- Pb3Se2Te (Immm, orthorhombic): DFT-PBEsol E_form -0.47 eV atom⁻¹
- HfWO5 (I4mm, tetragonal): RPBE (remark: doubtful: it includes the strain energy of another functional's geometry) E_form -2.47 eV atom⁻¹
- Cd2SeTe (R3m, rhombohedral): RPBE E_form -0.56 eV atom⁻¹
- AlB2As2P (P3m1): revTPSS (remark: doubtful: it includes the strain energy of another functional's geometry) E_form 0.00 eV atom⁻¹
- Ti2Ge2SeS (P4mm, tetragonal): DFT-PBEsol (remark: doubtful: it includes the strain energy of another functional's geometry) E_form -0.91 eV atom⁻¹
- platinum disulphide (PtS2) (P-3m1, trigonal): PBE+D3(BJ) E_form -0.46 eV atom⁻¹ [measured: formation enthalpy = -26.4 kcal/mol (298 K)]
- CeIr2P2 (P4/nmm): MACE-MPA-0 (machine-learned potential) E_form -1.04 eV atom⁻¹
- Mo5Ag2 (Fmmm, orthorhombic): PET-OMat-S (machine-learned potential) E_form 0.29 eV atom⁻¹
- VWS4 (P-6m2): PBE+D3(BJ) E_form -0.97 eV atom⁻¹
- CdSnO2 (P4mm, tetragonal): PBE+D3(BJ) E_form -1.02 eV atom⁻¹
- dichromium pentafluoride (Cr2F5) (C2/c, monoclinic): DFT-r2SCAN (remark: doubtful: it includes the strain energy of another functional's geometry) E_form -2.92 eV atom⁻¹
- AlBP2 (P3m1, trigonal): DFT-r2SCAN E_form -0.31 eV atom⁻¹
- CuGaSSe (Pmm2, orthorhombic): PET-MAD-S 1.6 (machine-learned potential) E_form -0.64 eV atom⁻¹
- MnMoP2 (P-3m1, trigonal): DFT-PBEsol E_form -0.65 eV atom⁻¹
- Ni4AlAs3 (P-3m1, trigonal), P-3m1 site ordering, fraction of unlike pairs = 25%: DFT-PBEsol E_form -0.37 eV atom⁻¹
- Cu4ScGa3O8 (P-3m1, trigonal): MACE-MPA-0 (machine-learned potential) E_form -1.71 eV atom⁻¹